Simulation summary

GdV2O4 [I41/amd, tetragonal] / r2SCAN / modulus of elasticity in shear: 76 GPa / Young modulus: 199 GPa
Mn2AlC [P63/mmc, hexagonal] / r2SCAN / modulus of elasticity in shear: 111 GPa / Young modulus: 272 GPa
BiTeI [P3m1, trigonal] / r2SCAN+rVV10 / modulus of elasticity in shear: 12 GPa / Young modulus: 30 GPa
Hf3MoC4 [R-3m, rhombohedral] / r2SCAN / modulus of elasticity in shear: 202 GPa / Young modulus: 485 GPa
Sc2SeS2 [Immm, orthorhombic] / r2SCAN+rVV10 / modulus of elasticity in shear: 39 GPa / Young modulus: 97 GPa
Y3ZnS2 [Cmcm, orthorhombic] / r2SCAN / modulus of elasticity in shear: 47 GPa / Young modulus: 119 GPa
HfTe [P4/nmm, tetragonal] / r2SCAN / modulus of elasticity in shear: 28 GPa / Young modulus: 70 GPa
Ba2NiTeO6 [Fm-3m, cubic] / r2SCAN+U / modulus of elasticity in shear: 77 GPa / Young modulus: 195 GPa
NiSnO3 [R-3, rhombohedral] / r2SCAN / modulus of elasticity in shear: 82 GPa / Young modulus: 215 GPa
DyFe4Si2 [Pnnm, orthorhombic] / r2SCAN / modulus of elasticity in shear: 76 GPa / Young modulus: 192 GPa
Nd6Zn5 [Immm, orthorhombic] / r2SCAN / modulus of elasticity in shear: 24 GPa / Young modulus: 61 GPa
YHf5N6 [C2/m, monoclinic] / r2SCAN / modulus of elasticity in shear: 166 GPa / Young modulus: 410 GPa
AgNiCo3O8 [C2/m, monoclinic] / r2SCAN+U / modulus of elasticity in shear: 40 GPa / Young modulus: 104 GPa
Zr4SiC3 [P63/mmc, hexagonal] / r2SCAN / modulus of elasticity in shear: 134 GPa / Young modulus: 323 GPa
Ag2HgSiSe2S2 [C2, monoclinic] / r2SCAN / modulus of elasticity in shear: 14 GPa / Young modulus: 39 GPa
Bi2ScS4Br [C2/m, monoclinic] / r2SCAN+rVV10 / modulus of elasticity in shear: 25 GPa / Young modulus: 62 GPa
Co23B6 [Fm-3m, cubic] / r2SCAN / modulus of elasticity in shear: 82 GPa / Young modulus: 221 GPa
Zr3Te2 [I4/mmm] / r2SCAN+D4 / modulus of elasticity in shear: 34 GPa / Young modulus: 82 GPa
ScIrAl [Pnma], no spin / r2SCAN / modulus of elasticity in shear: 43.3 GPa / Young modulus: 118 GPa
HfSb [P213, cubic] / r2SCAN / modulus of elasticity in shear: 59.5 GPa / Young modulus: 153 GPa
MnCo2Ga4 [P4/mmm] / r2SCAN / modulus of elasticity in shear: 66 GPa / Young modulus: 165 GPa
Cu2Fe2Ge4O13 [P21/m, monoclinic] / r2SCAN+U / modulus of elasticity in shear: 47 GPa / Young modulus: 122 GPa
Hf6CoSb2 [P-62m, hexagonal] / r2SCAN / modulus of elasticity in shear: 79 GPa / Young modulus: 197 GPa
cubic perovskite PbTiO3 / r2SCAN+rVV10 / modulus of elasticity in shear: 106 GPa / Young modulus: 270 GPa; vs observed: PbTiO3 (P4mm): Young's modulus = 81 GPa (298 K)